DFT results

Formula & Space group & Method & ⟨d$_{NN}$⟩ (Na site, 7-fold coordination) [Å] \\
\hline
Zr$_{2}$Na$_{4}$Se$_{3}$S$_{3}$ & Cm, No. 8 & DFT (PBEsol) & 3.015 \\